Computed values

Y8CP3Se4 (R-3m); r2SCAN; interband ε2 (3 eV) 5.4; interband ε2 (5 eV) 7.6
Mg15In (P-6m2); r2SCAN; interband ε2 (3 eV) 2.5; interband ε2 (5 eV) 0.47
Sc3S4 (I4/mmm); r2SCAN; interband ε2 (0.5 eV) 1.7; interband ε2 (0.75 eV) 0.47; interband ε2 (1 eV) 0.31; interband ε2 (1.25 eV) 0.57; interband ε2 (1.5 eV) 1.6; interband ε2 (2 eV) 0.66
Pd₄BBi (C2/c); r2SCAN; interband ε2 (0.5 eV) 89; interband ε2 (0.75 eV) 58; interband ε2 (1 eV) 50; interband ε2 (1.25 eV) 32; interband ε2 (1.5 eV) 21; interband ε2 (2 eV) 17
BaAg₃Sn (I4mm); r2SCAN; interband ε2 (3 eV) 7.4; interband ε2 (5 eV) 4.5
YCu₆In₆ (Immm); r2SCAN; interband ε2 (0.5 eV) 67; interband ε2 (0.75 eV) 46; interband ε2 (1 eV) 38; interband ε2 (1.25 eV) 30; interband ε2 (1.5 eV) 27; interband ε2 (2 eV) 29
ZrSeI (Pmmn); r2SCAN+rVV10; interband ε2 (3 eV) 5.4; interband ε2 (5 eV) 6.1
Ba₂PtIn (Cm); r2SCAN+rVV10; interband ε2 (0.5 eV) 50; interband ε2 (0.75 eV) 33; interband ε2 (1 eV) 22; interband ε2 (1.25 eV) 23; interband ε2 (1.5 eV) 15; interband ε2 (2 eV) 7.7
PdCuAu₄ (C2/m); r2SCAN; interband ε2 (3 eV) 8.3; interband ε2 (5 eV) 5.0
La5Ni2Ge (I4/mcm); r2SCAN; interband ε2 (0.5 eV) 95; interband ε2 (0.75 eV) 68; interband ε2 (1 eV) 48; interband ε2 (1.25 eV) 30; interband ε2 (1.5 eV) 21; interband ε2 (2 eV) 21
Ti₃SbS₈ (R3̄m); r2SCAN+rVV10; interband ε2 (3 eV) 3.9; interband ε2 (5 eV) 7.7
Tb5Au2Sb (I4/mcm); r2SCAN; interband ε2 (0.5 eV) 57; interband ε2 (0.75 eV) 45; interband ε2 (1 eV) 37; interband ε2 (1.25 eV) 28; interband ε2 (1.5 eV) 20; interband ε2 (2 eV) 12
MnPd₅P (P4/mmm); r2SCAN; interband ε2 (0.5 eV) 19; interband ε2 (0.75 eV) 24; interband ε2 (1 eV) 27; interband ε2 (1.25 eV) 29; interband ε2 (1.5 eV) 28; interband ε2 (2 eV) 26
BaAgAuZn₂ (Imm2); r2SCAN; interband ε2 (3 eV) 6.5; interband ε2 (5 eV) 4.7
Na₄Ag (I4₁/a); r2SCAN; interband ε2 (3 eV) 1.2; interband ε2 (5 eV) 0.69
MgHfCu2 (Fm-3m); r2SCAN; interband ε2 (3 eV) 12; interband ε2 (5 eV) 10